First-principles data

r2SCAN on r2SCAN+rVV10 geometries predicts that a substrate-free Hf0.5Zr0.5O2 film with a thickness of 8 cation layers, cut parallel to the (001) plane of the polar Pca21 crystal (polar c axis, alternating Hf/Zr planes, 1 × (F⁻ added to the positive face, O → F on the negative face) per 26 Å² surface cell) (remark: not checked against measurements) has a surface energy per unit area (mean of both faces, relative to the crystal and free HF and H2O at 0 K) of 1.06 J m-2, an excess energy over the bulk monoclinic (P21/c) polymorph and free HF and H2O molecules at 0 K of 274.2 meV per cation, an energy of the parent bulk crystal relative to the bulk monoclinic (P21/c) phase of 55.3 meV per cation and an E_vac at the face with positive polarisation charge referenced to E_vac at the face with negative polarisation charge of -0.78 eV. PBEsol on r2SCAN+rVV10 geometries predicts that a substrate-free ZrO2 film 6 cation layers thick, cut parallel to the (110) plane of the tetragonal P42/nmc crystal (H2O adsorbed on both surfaces at 3 per 26 Å² each, indexed to lattice parameters 3.6, 3.6 and 5.2 Å) (remark: the same calculation in r2SCAN+rVV10 missed its lab check) has a surface energy per unit area (mean of both faces, relative to the crystal and free H2O at 0 K) of -0.64 J m-2 and a mean H2O uptake energy per molecule, relative to the adsorbate-free film (negative if downhill) of -1.356 eV. r2SCAN+rVV10 gives a freestanding HfO2 membrane with (001) faces and 6 cation layers, derived from the monoclinic P21/c polymorph (adsorbate-free (2 × 1) surface unit cell) (remark: not checked against measurements) a surface energy per unit area (mean of both faces) of 2.03 J m-2, an excess energy over the monoclinic bulk crystal (space group P21/c) of 557.6 meV per cation and an absolute electrostatic potential energy difference between the vacuum regions on either side of the slab of 0.00 eV. LDA on r2SCAN+rVV10 geometries predicts that a free-standing (100) film of 5 cation layers cut from rock salt (Fm-3m) AlN (bare) (remark: not checked against measurements) has a surface energy per unit area (mean of both faces) of 1.71 J m-2, a total energy with respect to the bulk wurtzite structure (space group P63mc) of 534.8 meV per cation, an energy of the crystal that it was cut from relative to the bulk wurtzite (P63mc) phase of 188.1 meV per cation and an absolute electrostatic potential energy difference between the vacuum regions on either side of the slab of 0.00 eV. PBEsol gives the (1 1 -1) facet of molybdenum disilicide (C11b structure, unreconstructed, vicinal to (110), second lowest-energy edge termination in PBEsol at midway chemical potentials, whose least coordinated atom is Si with 5 neighbours, stoichiometric) (remark: not checked against measurements) a surface energy per unit area of 2.67 J m-2. rev-vdW-DF2 predicts that a (210)-oriented surface of ruthenium aluminide (No. 221) (outer planes as cut: Al/Ru/Al/Ru at depths of 0.0/0.7/1.3/2.0 Å) (remark: not checked against measurements) has a surface energy per unit area (at mid-range chemical potentials) of 2.30 J m-2, a surface energy per unit area (Al-poor limit) of 2.38 J m-2 and a surface energy per unit area (Al-rich limit) of 2.22 J m-2. r2SCAN+rVV10//rev-vdW-DF2 predicts that the (102) surface of Rh2Si (Pnma) (outer planes as cut: Rh/Si/Si2/Si at depths of 0.0/0.2/0.4/0.6 Å, axes: 5.5 × 3.9 × 7.4 Å) (remark: not checked against measurements) has a surface energy per unit area (at mid-range chemical potentials) of 2.49 J m-2.